Calculated properties

compound; symmetry; functional; CIE L*; a*; CIE b*; chroma in the CIE L*a*b* colour space
D023 MnPd3; I4/mmm; r2SCAN meta-GGA; 81; -2; 1; 2
orthorhombic Sc3Ag2Al; Cmmm; r2SCAN meta-GGA; 75; 4; 4; 5
orthorhombic Zr6Ru5Cu; Immm; r2SCAN meta-GGA; 75; 3; 1; 3
tetragonal MgInSn; I4mm; r2SCAN meta-GGA; 95; 0.00; 0.00; 0.00
monoclinic Ti3Ni5P4; Pm; r2SCAN meta-GGA; 76; -1; 3; 3
cubic MgCu4Ag; F-43m; r2SCAN meta-GGA; 87; 4; 10; 10
Sc4CTe2Se; P2/m; r2SCAN meta-GGA; 63; -1; -2; 2
orthorhombic LaSnGe; Cmcm; r2SCAN meta-GGA; 75; 0.00; 3; 3
Pd3Pt; Cmmm; r2SCAN meta-GGA; 88; 1; 3; 3
MgNi2RhB; P4/mmm; r2SCAN meta-GGA; 82; 1; 8; 8
La4Au9Al13; P-6m2; r2SCAN meta-GGA; 77; 0.00; 0.00; 0.00
hexagonal Rh6Sn4B; P63/mmc; r2SCAN meta-GGA; 82; -3; 8; 9
ZrTa3Co2; Fmm2; r2SCAN meta-GGA; 81; 2; 2; 3
orthorhombic Fe2RuGe; Pmmm; r2SCAN meta-GGA; 80; 0.00; 0.00; 1
orthorhombic BaAgIn2Sn; Imm2; r2SCAN meta-GGA; 80; -1; 1; 1
MgAgGa2; I4/mmm; r2SCAN meta-GGA; 93; 0.00; 0.00; 0.00